With LAK on r²SCAN geometries, we obtain for an O atom (bonded to 1 In, 1 Ga and 1 Zn at 1.78 to 2.07 Å) in amorphous InGaZnO$_4$ (non-defective cell, melt-quench realization 1) (remark: such values missed their lab check; a learned potential made the glass) a ¹⁷O C_Q of 4.63 MHz.